{"formula": "BiPO4 (0001) with an AlB2-type YSi2 (11-20) overlayer", "xc": "r2SCAN+rVV10", "shortest distance across [Å]": 1.74, "interface dipole [eV]": -0.790}
{"formula": "P213 CoSi(100) on I4/mmm Ca4Sb2O(001)", "xc": "r2SCAN+rVV10", "shortest distance across [Å]": 2.56, "interface dipole [eV]": 1.45}